Calculated properties

triclinic Ac5C2Br9 (P-1, triclinic) by r²SCAN -> formation energy -1.92 eV per atom